Relaxed structures from a DFT study of In on Hf's site near the interface of amorphous HfO2 on amorphous In2O3

They can include metastable forms and reference structures, such as a clean host or a free molecule. Learned potentials proposed many of the starting structures, and made any amorphous part.

A periodic cell (Hf39In53O158, charge -1), relaxed in r2SCAN:
250
Lattice="11 0 0 0 11 0 0 0 26.2338" pbc="T T T"
O 10.907 9.517 0.043
Hf 7.73 8.173 0.214
Hf 5.576 5.534 0.314
O 9.531 7.175 0.281
O 5.86 9.502 0.278
O 10.976 4.593 0.44
O 3.883 6.496 0.535
In 9.845 0.249 0.646
O 1.082 0.862 0.596
In 1.803 5.711 0.593
O 7.747 0.897 0.762
O 2.726 3.709 1.009
O 2.8 9.704 1.14
In 5.742 0.381 1.399
In 0.772 2.927 1.423
In 4.331 8.329 1.423
O 3.793 1.306 1.607
O 6.511 7.231 1.661
O 8.682 9.367 1.68
O 9.919 2.002 1.903
In 10.729 8.348 1.911
In 7.944 2.881 2.041
O 5.571 4.649 2.095
O 1.509 7.265 2.097
In 2.138 0.175 2.468
O 6.108 2.057 2.651
In 4.196 3.104 2.703
O 1.026 4.771 2.909
O 8.246 4.72 3.073
O 0.209 10.204 3.095
O 5.631 10.182 3.219
O 1.382 1.971 3.305
In 7.484 9.174 3.327
O 4.262 7.511 3.397
In 6.485 5.955 3.455
In 10.158 5.343 3.616
O 10.007 7.458 3.734
In 2.365 6.453 3.797
In 10.298 1.421 3.917
O 8.259 1.98 4.087
O 3.504 4.532 4.189
O 7.144 7.586 4.517
O 2.697 10.559 4.498
In 6.347 0.949 4.558
O 4.342 2.01 4.643
In 1.576 3.617 4.677
O 10.43 3.423 4.755
In 4.247 9.047 4.854
O 7.905 10.419 4.935
In 0.815 9.603 5.065
O 2.248 8.048 5.293
O 6.412 5.014 5.413
In 8.299 3.587 5.485
O 1.265 5.594 5.575
In 8.952 7.521 5.644
O 10.715 0.468 5.7
O 9.236 5.493 5.684
In 4.8 3.714 5.82
In 3.209 0.872 6.124
O 5.12 10.693 6.139
O 6.689 2.395 6.199
O 1.83 2.551 6.447
O 10.373 8.877 6.471
O 4.631 7.908 6.629
In 8.999 10.541 6.661
In 10.751 4.926 7.034
In 2.624 6.711 6.998
In 6.023 6.323 7.148
O 4.18 5.186 7.247
O 7.597 7.877 7.199
O 9.626 3.081 7.41
In 0.324 1.569 7.538
O 4.217 2.324 7.457
O 1.885 10.864 7.553
In 6.009 1.338 7.836
In 5.754 9.306 7.866
O 1.572 4.99 8.132
O 7.415 10.751 8.062
O 10.096 6.443 8.334
O 10.132 0.071 8.399
In 2.953 3.565 8.545
O 7.284 5.117 8.586
O 1.695 7.657 8.579
In 0.349 9.212 8.573
O 4.705 10.912 8.948
In 8.273 7.129 9.095
O 5.925 7.594 9.08
In 8.691 3.451 9.334
O 1.505 2.11 9.356
In 2.66 0.28 9.551
O 6.624 2.354 9.566
In 0.721 6.006 9.74
O 9.55 8.831 9.699
O 10.466 4.286 9.949
In 8.636 10.776 10.008
O 4.028 4.112 10.196
In 6.017 4.442 10.155
O 1.349 9.93 10.388
O 9.308 1.774 10.625
In 5.596 0.774 10.797
O 6.667 9.963 10.775
In 0.349 2.822 11.109
In 5.632 7.959 11.115
O 7.899 7.271 11.177
O 3.521 7.385 11.216
O 3.622 1.036 11.276
O 7.808 4.224 11.294
O 1.647 4.722 11.515
O 0.423 7.113 11.452
O 5.703 5.863 11.691
In 9.662 8.243 11.824
In 1.954 8.571 11.84
In 3.631 5.383 11.963
O 8.984 10.257 12.076
In 8.271 2.553 12.433
O 6.695 1.175 12.466
In 7.629 5.831 12.731
O 1.048 1.643 12.773
O 10.204 3.654 12.86
In 3.102 2.154 12.956
In 0.216 5.481 12.976
O 4.444 3.668 13.105
O 5.767 8.647 13.099
In 7.102 10.231 13.182
O 0.195 8.994 13.281
O 9.465 6.746 13.407
O 3.099 9.044 13.515
In 10.222 10.78 13.664
O 9.257 1.564 14.03
O 3.92 6.071 14.132
O 7.196 3.42 14.192
O 1.531 4.026 14.244
O 3.704 0.946 14.53
O 6.618 5.968 14.539
Hf 0.15 2.639 14.57
O 8.792 9.35 14.626
Hf 4.491 8.058 14.67
In 2.22 10.435 14.734
Hf 5.385 4.252 14.811
O 0.757 6.43 14.799
O 6.894 0.299 15.121
O 0.506 0.553 15.163
Hf 10.42 7.941 15.169
Hf 2.426 5.488 15.54
Hf 7.935 2.146 15.64
O 6.211 8.429 15.647
O 9.673 3.561 15.675
O 1.137 8.904 15.713
O 3.588 3.823 15.91
O 3.811 9.732 16.071
Hf 4.906 0.595 16.191
O 9.121 6.423 16.196
O 5.889 2.558 16.26
O 3.326 7.193 16.317
Hf 7.098 6.804 16.431
Hf 8.022 9.963 16.497
O 9.146 0.713 16.59
O 0.925 2.485 16.569
O 5.683 5.316 16.72
O 9.84 8.971 16.906
Hf 9.374 4.701 17.288
Hf 2.304 8.61 17.338
Hf 0.071 0.847 17.436
O 1.812 5.039 17.407
O 3.533 1.12 17.504
O 8.026 3.186 17.496
O 6.261 10.763 17.494
Hf 2.589 3.078 17.658
O 7.483 8.343 17.727
Hf 6.245 3.961 18.031
O 0.783 7.418 18.07
O 1.047 10.216 18.056
O 7.653 5.6 18.255
O 4.431 3.336 18.579
O 10.634 4.471 18.773
O 8.575 10.276 18.826
O 1.451 1.688 18.927
Hf 10.238 8.692 18.92
O 10.027 1.622 19.037
Hf 6.603 9.694 19.147
O 3.175 8.99 19.175
Hf 1.278 5.822 19.331
In 2.93 0.171 19.448
O 5.829 7.898 19.521
O 2.152 3.872 19.652
O 3.227 6.186 19.657
O 9.108 7.299 19.853
O 5.021 10.748 19.958
Hf 0.246 2.954 20.138
O 6.144 4.502 20.077
Hf 7.185 6.452 20.188
O 10.519 10.011 20.429
Hf 8.979 0.579 20.456
Hf 4.107 3.719 20.536
Hf 4.031 7.676 20.54
O 7.238 1.834 20.619
O 0.524 7.545 20.564
O 3.702 1.768 20.894
O 7.252 10.283 21.077
O 0.317 4.977 21.165
O 8.459 5.185 21.277
O 9.617 2.504 21.363
O 1.956 10.763 21.352
Hf 5.643 0.825 21.536
O 5.508 6.618 21.551
Hf 7.491 3.523 21.843
Hf 9.927 6.597 21.809
Hf 0.903 9.14 21.813
O 1.11 2.513 22.022
O 3.212 4.741 22.02
O 7.838 7.628 21.979
O 2.818 8.068 22.102
O 5.425 2.921 22.172
O 9.321 0.182 22.445
O 10.037 8.557 22.677
Hf 2.521 1.105 22.846
O 4.315 10.967 22.773
Hf 8.075 9.594 22.904
Hf 1.338 4.499 23.015
O 0.681 6.522 23.173
Hf 10.279 1.821 23.306
O 6.532 4.799 23.259
Hf 6.532 6.817 23.366
O 8.249 2.801 23.527
O 6.833 0.332 23.578
Hf 4.488 4.42 23.62
O 6.199 8.847 23.662
O 0.855 0.639 23.875
O 3.054 2.854 23.851
O 9.237 6.312 23.891
O 1.183 9.061 23.883
O 10.779 3.708 24.016
O 4.61 6.448 24.026
Hf 2.665 7.329 24.058
O 2.507 5.256 24.524
Hf 5.071 10.333 24.557
Hf 10.491 7.892 24.702
O 8.62 9.058 24.831
O 3.183 0.456 24.9
O 3.555 8.939 24.956
O 9.41 1.18 25.064
Hf 7.473 1.788 25.107
In 9.409 4.774 25.326
O 6.925 6.587 25.434
O 5.001 3.918 25.53
O 5.517 1.168 25.606
O 1.274 7.354 25.622
Hf 1.808 10.143 25.577
In 3.578 2.28 25.89
O 7.858 3.624 26.201

A periodic cell (Hf39In53O158, net moment 1 μB), relaxed in r2SCAN:
250
Lattice="11 0 0 0 11 0 0 0 26.2338" pbc="T T T"
O 10.906 9.501 0.024
Hf 7.742 8.152 0.222
Hf 5.589 5.503 0.332
O 9.547 7.164 0.284
O 5.862 9.477 0.268
O 0 4.585 0.422
O 3.903 6.472 0.534
In 9.857 0.238 0.647
O 1.084 0.846 0.586
In 1.821 5.704 0.577
O 7.751 0.881 0.759
O 2.737 3.693 1.002
O 2.805 9.686 1.123
In 5.745 0.356 1.392
In 0.78 2.92 1.42
In 4.333 8.31 1.423
O 3.797 1.284 1.595
O 6.522 7.203 1.66
O 8.681 9.351 1.681
O 9.923 1.997 1.896
In 10.735 8.329 1.903
In 7.942 2.862 2.045
O 5.582 4.62 2.107
O 1.519 7.249 2.088
In 2.139 0.158 2.455
O 6.107 2.03 2.649
In 4.195 3.078 2.701
O 1.019 4.755 2.907
O 8.248 4.7 3.087
O 0.205 10.193 3.071
O 5.625 10.163 3.22
O 1.387 1.957 3.3
In 7.485 9.163 3.332
O 4.266 7.494 3.399
In 6.486 5.941 3.462
In 10.159 5.341 3.623
In 2.367 6.434 3.79
O 10.03 7.461 3.751
In 10.304 1.42 3.913
O 8.26 1.961 4.087
O 3.503 4.511 4.184
O 7.155 7.571 4.518
O 2.68 10.546 4.5
In 6.339 0.935 4.561
O 4.34 1.988 4.647
In 1.575 3.605 4.671
O 10.43 3.414 4.767
In 4.234 9.036 4.853
O 7.881 10.406 4.948
In 0.79 9.573 5.034
O 2.237 8.035 5.282
O 6.402 5.001 5.418
In 8.287 3.579 5.469
O 1.262 5.583 5.571
O 10.716 0.456 5.693
O 9.223 5.484 5.678
In 8.95 7.512 5.664
In 4.794 3.697 5.818
In 3.195 0.856 6.127
O 6.687 2.378 6.206
O 5.098 10.674 6.162
O 1.831 2.546 6.449
O 10.362 8.882 6.475
O 4.608 7.892 6.636
In 8.99 10.546 6.657
In 10.742 4.92 7.019
In 2.61 6.713 6.992
In 6.005 6.315 7.145
O 4.164 5.173 7.244
O 7.565 7.872 7.2
O 9.624 3.078 7.415
In 0.317 1.572 7.527
O 4.207 2.312 7.465
O 1.873 10.868 7.592
In 5.996 1.331 7.849
In 5.727 9.296 7.873
O 1.554 5.004 8.134
O 7.401 10.741 8.076
O 10.073 6.466 8.293
O 10.117 0.083 8.396
In 2.95 3.584 8.529
O 7.266 5.121 8.586
O 1.695 7.683 8.582
In 0.351 9.243 8.571
O 4.699 10.909 8.991
In 8.251 7.134 9.09
O 5.91 7.605 9.114
In 8.672 3.458 9.316
O 1.496 2.133 9.356
In 2.646 0.297 9.575
O 6.618 2.347 9.582
In 0.688 6.054 9.706
O 9.538 8.837 9.687
O 10.42 4.349 9.947
In 8.614 10.785 9.984
O 4.018 4.139 10.189
In 6.006 4.451 10.155
O 1.314 9.965 10.444
O 9.319 1.783 10.621
In 5.584 0.766 10.828
O 6.673 9.959 10.837
In 0.338 2.88 11.059
O 7.887 7.274 11.188
In 5.649 7.977 11.166
O 3.604 1.052 11.305
O 7.8 4.229 11.277
O 3.533 7.429 11.311
O 0.42 7.141 11.441
O 1.645 4.73 11.49
O 5.701 5.868 11.717
In 9.645 8.258 11.796
In 1.94 8.595 11.888
In 3.626 5.396 11.955
O 9.013 10.29 12.056
In 8.256 2.558 12.409
O 6.693 1.175 12.487
O 0.984 1.617 12.719
In 7.634 5.805 12.731
O 10.205 3.675 12.838
In 0.221 5.497 12.928
In 3.083 2.171 12.973
O 4.411 3.696 13.114
O 5.738 8.699 13.182
In 7.16 10.239 13.208
In 10.514 0.014 13.268
O 0.129 9.035 13.277
O 9.46 6.742 13.384
O 2.984 9.071 13.631
O 9.269 1.563 13.99
O 7.185 3.486 14.148
O 1.523 4.032 14.218
O 3.963 6.08 14.179
O 3.707 0.995 14.554
Hf 0.106 2.685 14.576
O 6.692 6.017 14.569
O 0.781 6.52 14.695
Hf 4.459 8.085 14.703
O 8.61 9.212 14.651
Hf 5.365 4.324 14.809
In 2.232 10.51 14.893
O 6.911 0.358 15.131
O 0.489 0.583 15.105
Hf 10.294 7.944 15.056
Hf 2.387 5.522 15.527
Hf 7.933 2.218 15.594
O 9.658 3.634 15.639
O 1.046 8.855 15.747
O 3.573 3.883 15.914
O 6.052 8.387 15.875
O 3.792 9.774 16.13
Hf 4.925 0.639 16.201
O 5.897 2.615 16.242
O 9.196 6.483 16.22
O 3.22 7.25 16.29
Hf 7.112 6.839 16.436
Hf 8.078 10.091 16.458
O 9.159 0.819 16.564
O 0.902 2.522 16.556
O 5.676 5.362 16.715
O 10.038 9.207 16.789
Hf 9.386 4.733 17.299
Hf 0.099 0.883 17.408
O 1.74 5.092 17.383
O 3.614 1.236 17.519
O 8.034 3.222 17.469
Hf 2.314 8.604 17.465
O 6.268 10.726 17.464
Hf 2.583 3.143 17.66
O 7.846 8.383 17.697
O 1.395 10.412 17.771
Hf 6.246 3.994 18.009
O 7.655 5.624 18.235
O 0.708 7.519 18.158
O 4.418 3.433 18.568
O 10.617 4.481 18.797
Hf 9.98 8.622 18.821
O 8.55 10.37 18.78
O 1.463 1.733 18.906
O 10.06 1.614 19.041
Hf 6.615 9.687 19.125
O 3.181 9.028 19.227
In 2.956 0.216 19.412
Hf 1.242 5.845 19.378
O 5.881 7.851 19.376
O 3.187 6.28 19.593
O 2.16 3.912 19.653
O 9.073 7.225 19.881
O 5.054 10.72 19.944
O 6.162 4.472 20.084
Hf 0.256 2.955 20.154
Hf 7.171 6.404 20.224
O 10.532 9.906 20.256
Hf 8.988 0.585 20.437
Hf 4.124 3.683 20.544
Hf 4.062 7.689 20.53
O 7.253 1.797 20.611
O 0.519 7.423 20.654
O 3.723 1.74 20.864
O 7.281 10.233 21.048
O 0.32 4.918 21.198
O 8.475 5.133 21.275
O 1.918 10.762 21.309
O 9.618 2.48 21.367
Hf 5.667 0.785 21.55
O 5.522 6.659 21.521
Hf 7.503 3.485 21.845
Hf 9.935 6.537 21.847
Hf 0.889 9.105 21.751
O 1.123 2.477 22.012
O 3.236 4.734 22.003
O 7.846 7.582 21.998
O 2.815 8.049 22.065
O 5.437 2.872 22.176
O 9.384 0.119 22.391
O 10.044 8.525 22.654
O 4.306 10.926 22.748
Hf 2.515 1.062 22.835
Hf 8.094 9.559 22.888
Hf 1.359 4.447 23.036
O 6.52 4.793 23.213
O 0.675 6.46 23.224
Hf 10.282 1.78 23.307
Hf 6.537 6.806 23.394
O 6.838 0.321 23.524
O 8.26 2.787 23.536
Hf 4.492 4.4 23.624
O 6.202 8.837 23.637
O 3.04 2.835 23.831
O 1.185 9.039 23.839
O 0.861 0.615 23.882
O 9.234 6.278 23.905
O 10.797 3.655 24.024
O 4.61 6.436 23.992
Hf 2.664 7.311 24.028
O 2.534 5.235 24.526
Hf 5.068 10.304 24.544
Hf 10.505 7.868 24.697
O 8.615 9.013 24.811
O 3.187 0.433 24.884
O 3.559 8.918 24.927
O 9.395 1.114 25.038
Hf 7.473 1.765 25.108
In 9.425 4.733 25.322
O 6.926 6.562 25.438
O 5.016 3.892 25.524
O 5.524 1.135 25.586
O 1.305 7.371 25.619
Hf 1.808 10.109 25.557
In 3.575 2.255 25.88
O 7.868 3.594 26.199

A periodic cell (Hf39In53O158, net moment 1 μB), relaxed in r2SCAN:
250
Lattice="11 0 0 0 11 0 0 0 26.2338" pbc="T T T"
O 10.899 9.515 0.04
Hf 7.724 8.17 0.228
Hf 5.571 5.539 0.322
O 9.525 7.176 0.286
O 5.85 9.498 0.281
O 10.971 4.589 0.442
O 3.874 6.494 0.53
O 1.074 0.861 0.594
In 1.794 5.709 0.614
In 9.836 0.248 0.654
O 7.742 0.896 0.763
O 2.723 3.709 1.007
O 2.791 9.712 1.137
In 5.738 0.379 1.403
In 0.768 2.921 1.417
In 4.312 8.328 1.42
O 3.791 1.308 1.607
O 6.5 7.22 1.655
O 8.675 9.369 1.688
O 9.914 2.003 1.908
In 10.728 8.354 1.916
In 7.941 2.883 2.045
O 5.567 4.648 2.097
O 1.515 7.281 2.098
In 2.136 0.179 2.472
O 6.107 2.057 2.653
In 4.196 3.104 2.706
O 1.026 4.782 2.904
O 8.244 4.724 3.069
O 0.205 10.211 3.091
O 5.628 10.194 3.234
O 1.379 1.977 3.303
In 7.482 9.19 3.34
O 4.258 7.519 3.398
In 6.482 5.956 3.456
In 10.154 5.348 3.608
O 10.018 7.466 3.742
In 2.364 6.462 3.8
In 10.298 1.434 3.924
O 8.258 1.989 4.095
O 3.507 4.533 4.19
O 7.146 7.588 4.511
O 2.692 10.566 4.503
In 6.344 0.959 4.566
O 4.344 2.01 4.651
In 1.581 3.623 4.669
O 10.435 3.436 4.766
In 4.241 9.053 4.857
O 7.891 10.427 4.957
In 0.805 9.604 5.057
O 2.244 8.057 5.298
O 6.407 5.015 5.416
In 8.289 3.596 5.486
O 1.273 5.602 5.572
In 8.95 7.527 5.645
O 10.711 0.471 5.702
O 9.225 5.5 5.672
In 4.796 3.715 5.827
In 3.204 0.876 6.128
O 6.69 2.394 6.216
O 5.113 10.693 6.165
O 1.832 2.558 6.444
O 10.369 8.886 6.477
O 4.621 7.906 6.634
In 8.993 10.547 6.673
In 10.751 4.929 7.002
In 2.621 6.718 7
In 6.018 6.329 7.146
O 7.585 7.887 7.191
O 4.176 5.188 7.253
O 9.63 3.093 7.419
In 0.323 1.582 7.531
O 4.212 2.323 7.47
O 1.884 10.873 7.569
In 6.006 1.341 7.853
In 5.736 9.31 7.866
O 1.556 4.991 8.128
O 7.413 10.747 8.107
O 10.076 6.431 8.316
O 10.132 0.087 8.398
In 2.95 3.58 8.542
O 7.279 5.127 8.589
O 1.688 7.662 8.587
In 0.361 9.235 8.56
O 4.713 10.921 8.987
In 8.265 7.145 9.084
O 5.937 7.617 9.097
In 8.693 3.473 9.33
O 1.496 2.127 9.358
In 2.66 0.304 9.56
O 6.622 2.36 9.581
In 0.692 6.013 9.717
O 9.553 8.838 9.687
O 10.445 4.314 10.002
In 8.646 10.793 9.999
O 4.027 4.135 10.191
In 6.016 4.449 10.152
O 1.343 9.949 10.39
O 9.312 1.79 10.623
In 5.576 0.803 10.828
O 6.62 9.959 10.893
In 0.343 2.82 11.104
In 5.652 7.973 11.146
O 7.902 7.292 11.179
O 3.553 7.416 11.24
O 3.597 1.07 11.299
O 7.806 4.233 11.299
O 0.432 7.107 11.443
O 1.658 4.707 11.527
O 5.708 5.874 11.696
In 9.678 8.251 11.806
In 1.954 8.575 11.813
In 3.635 5.392 11.951
O 9.01 10.271 12.047
In 8.286 2.566 12.433
O 6.705 1.204 12.475
In 7.641 5.839 12.71
O 0.997 1.599 12.774
O 10.21 3.657 12.883
In 3.051 2.187 12.978
In 0.222 5.479 12.956
O 4.442 3.669 13.104
O 5.823 8.613 13.221
In 7.135 10.255 13.163
O 0.228 8.999 13.26
O 9.47 6.763 13.403
O 3.093 9.027 13.516
In 10.298 10.821 13.583
O 9.261 1.554 14.031
O 3.884 6.089 14.12
O 7.214 3.426 14.206
O 1.566 3.979 14.232
O 3.693 0.945 14.522
O 6.604 5.961 14.513
Hf 0.148 2.631 14.583
O 8.858 9.391 14.609
Hf 4.426 8.053 14.664
In 2.226 10.434 14.744
Hf 5.386 4.215 14.804
O 0.761 6.408 14.785
O 6.92 0.291 15.108
Hf 10.427 7.941 15.143
O 0.516 0.551 15.176
Hf 2.421 5.467 15.537
Hf 7.945 2.137 15.634
O 6.323 8.429 15.604
O 9.675 3.53 15.695
O 1.134 8.901 15.719
O 3.597 3.812 15.913
O 3.849 9.701 16.05
Hf 4.907 0.607 16.183
O 5.888 2.543 16.24
O 9.137 6.346 16.166
O 3.331 7.18 16.325
Hf 7.147 6.693 16.365
Hf 8.061 9.991 16.469
O 9.173 0.71 16.603
O 0.936 2.492 16.579
O 5.699 5.276 16.698
O 9.769 8.843 16.918
Hf 9.385 4.659 17.312
Hf 0.091 0.852 17.447
O 1.818 5.027 17.407
Hf 2.303 8.596 17.353
O 3.516 1.089 17.489
O 8.022 3.157 17.509
O 6.277 10.807 17.477
O 7.266 8.362 17.557
Hf 2.598 3.072 17.663
Hf 6.25 3.941 18.041
O 0.813 7.4 18.076
O 0.982 10.17 18.057
O 7.655 5.598 18.231
O 4.446 3.293 18.585
O 10.65 4.452 18.785
O 8.557 10.197 18.797
O 1.465 1.67 18.936
Hf 10.282 8.691 18.932
O 10.033 1.604 19.041
Hf 6.563 9.735 19.146
O 3.197 9.018 19.162
Hf 1.292 5.807 19.341
In 2.949 0.183 19.478
O 5.856 7.926 19.537
O 3.231 6.211 19.646
O 2.169 3.864 19.65
O 9.06 7.334 19.798
O 5.033 10.786 19.967
O 6.146 4.502 20.072
Hf 0.255 2.939 20.154
Hf 7.181 6.451 20.205
O 10.509 10.019 20.443
Hf 8.98 0.561 20.457
Hf 4.119 3.701 20.546
Hf 4.04 7.686 20.549
O 7.244 1.832 20.617
O 0.496 7.549 20.557
O 3.698 1.765 20.923
O 7.259 10.281 21.066
O 0.328 4.969 21.162
O 8.479 5.179 21.252
O 9.62 2.489 21.362
O 1.95 10.758 21.356
O 5.501 6.626 21.547
Hf 5.664 0.832 21.58
Hf 7.508 3.52 21.842
Hf 9.925 6.596 21.818
Hf 0.9 9.139 21.829
O 1.113 2.507 22.025
O 3.22 4.734 22.01
O 7.844 7.607 21.982
O 2.807 8.065 22.093
O 5.441 2.914 22.177
O 9.31 0.181 22.446
O 10.03 8.556 22.681
O 4.305 10.95 22.771
Hf 2.525 1.102 22.855
Hf 8.072 9.589 22.905
Hf 1.342 4.494 23.016
O 6.535 4.809 23.235
O 0.68 6.521 23.16
Hf 10.277 1.815 23.315
Hf 6.527 6.821 23.38
O 8.253 2.804 23.529
O 6.817 0.343 23.551
Hf 4.489 4.425 23.623
O 6.191 8.855 23.644
O 3.058 2.854 23.849
O 0.852 0.629 23.877
O 9.243 6.304 23.89
O 1.178 9.055 23.89
O 10.784 3.702 24.015
O 4.607 6.453 24.022
Hf 2.656 7.325 24.064
O 2.513 5.254 24.512
Hf 5.061 10.326 24.562
Hf 10.483 7.89 24.712
O 8.602 9.049 24.829
O 3.181 0.46 24.9
O 3.546 8.938 24.958
O 9.401 1.17 25.063
Hf 7.469 1.795 25.115
In 9.411 4.766 25.326
O 6.923 6.585 25.432
O 5.01 3.919 25.525
O 5.518 1.161 25.603
O 1.261 7.332 25.62
Hf 1.798 10.154 25.579
In 3.584 2.285 25.892
O 7.86 3.617 26.2

A periodic cell (Hf39In53O158, charge -1), relaxed in r2SCAN:
250
Lattice="11 0 0 0 11 0 0 0 26.2338" pbc="T T T"
O 10.903 9.508 0.035
Hf 7.739 8.154 0.223
Hf 5.601 5.499 0.338
O 9.543 7.168 0.289
O 5.853 9.48 0.285
O 10.992 4.591 0.437
O 3.91 6.464 0.548
In 9.852 0.244 0.649
O 1.082 0.854 0.595
In 1.822 5.705 0.571
O 7.747 0.886 0.767
O 2.733 3.695 1.014
O 2.798 9.691 1.128
In 5.743 0.36 1.405
In 0.776 2.926 1.431
In 4.321 8.31 1.416
O 3.796 1.289 1.611
O 6.536 7.198 1.666
O 8.684 9.36 1.682
O 9.921 1.999 1.905
In 10.741 8.335 1.906
In 7.942 2.87 2.053
O 5.592 4.622 2.119
O 1.525 7.252 2.089
In 2.136 0.163 2.461
O 6.111 2.034 2.658
In 4.198 3.086 2.71
O 1.028 4.763 2.914
O 8.257 4.709 3.089
O 0.214 10.193 3.09
O 5.641 10.175 3.238
O 1.387 1.963 3.308
In 7.499 9.174 3.338
O 4.272 7.508 3.397
In 6.5 5.949 3.467
In 10.167 5.344 3.628
O 10.024 7.46 3.742
In 2.375 6.444 3.794
In 10.304 1.421 3.922
O 8.264 1.973 4.096
O 3.51 4.525 4.192
O 7.159 7.583 4.525
O 2.701 10.559 4.503
In 6.353 0.944 4.573
O 4.351 2.007 4.655
In 1.579 3.615 4.68
O 10.434 3.419 4.76
In 4.255 9.048 4.855
O 7.911 10.415 4.953
In 0.818 9.597 5.06
O 2.257 8.044 5.288
O 6.421 5.015 5.425
In 8.308 3.587 5.489
O 1.268 5.595 5.577
O 10.725 0.467 5.703
O 9.245 5.496 5.692
In 8.964 7.524 5.658
In 4.807 3.717 5.827
In 3.214 0.872 6.133
O 6.699 2.394 6.212
O 5.122 10.694 6.158
O 1.84 2.553 6.449
O 10.383 8.883 6.479
O 4.637 7.914 6.639
In 9.008 10.545 6.674
In 10.76 4.939 7.047
In 2.631 6.718 6.997
O 4.189 5.194 7.248
In 6.031 6.334 7.157
O 7.6 7.889 7.206
O 9.634 3.093 7.414
In 0.334 1.582 7.54
O 4.222 2.333 7.469
O 1.895 10.876 7.576
In 6.016 1.352 7.857
In 5.75 9.316 7.881
O 1.585 5.009 8.137
O 7.422 10.76 8.085
O 10.102 6.465 8.337
O 10.142 0.088 8.404
In 2.97 3.588 8.557
O 7.29 5.138 8.593
O 1.71 7.675 8.58
In 0.37 9.235 8.585
O 4.717 10.929 8.977
In 8.279 7.152 9.105
O 5.941 7.619 9.111
In 8.699 3.478 9.332
O 1.516 2.134 9.36
In 2.669 0.307 9.571
O 6.626 2.377 9.584
In 0.735 6.035 9.742
O 9.559 8.853 9.701
O 10.48 4.311 9.938
In 8.643 10.801 10.009
O 4.043 4.165 10.199
In 6.033 4.477 10.175
O 1.366 9.947 10.409
O 9.316 1.802 10.62
In 5.596 0.804 10.824
O 6.665 9.986 10.832
In 0.357 2.852 11.104
O 7.915 7.292 11.194
O 3.551 7.42 11.247
In 5.661 7.984 11.163
O 3.621 1.087 11.293
O 7.834 4.263 11.287
O 1.663 4.753 11.513
O 0.445 7.149 11.455
O 5.727 5.884 11.734
In 9.679 8.271 11.824
In 1.98 8.602 11.874
In 3.647 5.415 11.979
O 9.011 10.29 12.066
In 8.28 2.589 12.422
O 6.711 1.208 12.481
O 1.029 1.666 12.77
In 7.66 5.849 12.758
O 10.214 3.696 12.852
In 3.085 2.197 12.983
In 0.233 5.514 12.97
O 4.441 3.703 13.121
O 5.817 8.658 13.177
In 7.132 10.266 13.19
O 0.203 9.025 13.291
O 9.488 6.786 13.42
O 3.124 9.072 13.55
In 10.258 10.838 13.63
O 9.263 1.608 14.021
O 7.2 3.496 14.163
O 1.556 4.044 14.238
O 3.972 6.104 14.167
O 3.694 0.986 14.547
Hf 0.151 2.68 14.568
O 6.693 6.027 14.592
O 8.788 9.398 14.624
Hf 4.521 8.11 14.733
Hf 5.389 4.325 14.817
O 0.774 6.461 14.778
In 2.241 10.454 14.799
O 6.9 0.36 15.131
O 0.513 0.583 15.155
Hf 10.45 7.998 15.154
Hf 2.436 5.533 15.549
Hf 7.941 2.22 15.621
O 9.677 3.639 15.649
O 1.187 8.868 15.699
O 6.228 8.46 15.801
O 3.594 3.879 15.921
O 3.856 9.766 16.078
Hf 4.914 0.635 16.191
O 5.907 2.623 16.255
O 9.198 6.515 16.261
O 3.346 7.223 16.338
Hf 7.141 6.838 16.472
Hf 8.051 10.062 16.492
O 9.14 0.81 16.576
O 0.906 2.523 16.566
O 5.695 5.365 16.732
O 9.971 9.244 16.858
Hf 9.402 4.735 17.294
Hf 0.104 0.858 17.409
O 1.775 5.096 17.404
Hf 2.269 8.591 17.385
O 3.604 1.229 17.515
O 8.046 3.23 17.487
O 6.243 10.734 17.485
Hf 2.582 3.13 17.664
O 7.786 8.367 17.782
O 1.391 10.411 17.86
Hf 6.248 3.991 18.021
O 0.68 7.496 18.125
O 7.661 5.616 18.261
O 4.417 3.428 18.578
O 10.626 4.477 18.799
Hf 9.947 8.631 18.819
O 8.502 10.383 18.808
O 1.453 1.743 18.91
O 10.054 1.6 19.05
Hf 6.578 9.692 19.145
O 3.163 8.985 19.2
In 2.92 0.185 19.396
Hf 1.243 5.844 19.374
O 5.849 7.852 19.41
O 3.195 6.218 19.645
O 2.146 3.902 19.668
O 9.079 7.204 19.905
O 5.008 10.724 19.955
O 6.154 4.478 20.097
Hf 0.246 2.951 20.15
Hf 7.162 6.411 20.225
O 10.499 9.907 20.273
Hf 8.97 0.589 20.443
Hf 4.1 3.704 20.545
Hf 4.035 7.686 20.52
O 7.231 1.805 20.621
O 0.528 7.428 20.648
O 3.703 1.752 20.872
O 7.238 10.246 21.073
O 0.304 4.922 21.207
O 8.452 5.143 21.303
O 1.905 10.765 21.317
O 9.602 2.486 21.372
Hf 5.631 0.801 21.541
O 5.508 6.65 21.536
Hf 0.874 9.107 21.746
Hf 9.929 6.54 21.841
Hf 7.482 3.493 21.855
O 1.105 2.48 22.025
O 3.214 4.734 22.028
O 7.829 7.599 22.005
O 2.808 8.062 22.075
O 5.416 2.886 22.189
O 9.365 0.126 22.404
O 10.036 8.525 22.658
Hf 2.502 1.068 22.836
O 4.299 10.936 22.763
Hf 8.078 9.565 22.895
Hf 1.344 4.454 23.043
O 6.509 4.791 23.245
O 0.675 6.469 23.226
Hf 10.271 1.788 23.307
Hf 6.513 6.81 23.385
O 8.248 2.788 23.544
O 6.831 0.322 23.559
Hf 4.479 4.4 23.635
O 6.194 8.839 23.664
O 3.027 2.835 23.848
O 1.174 9.046 23.842
O 0.851 0.621 23.891
O 9.238 6.284 23.912
O 10.784 3.66 24.037
O 4.591 6.437 24.001
Hf 2.654 7.316 24.026
O 2.514 5.238 24.546
Hf 5.062 10.314 24.555
Hf 10.498 7.873 24.696
O 8.617 9.024 24.819
O 3.179 0.435 24.895
O 3.55 8.92 24.936
O 9.39 1.128 25.049
Hf 7.464 1.766 25.113
In 9.416 4.742 25.332
O 6.918 6.572 25.438
O 5.003 3.894 25.539
O 5.513 1.142 25.606
O 1.298 7.381 25.625
Hf 1.8 10.11 25.557
In 3.564 2.255 25.892
O 7.855 3.609 26.211
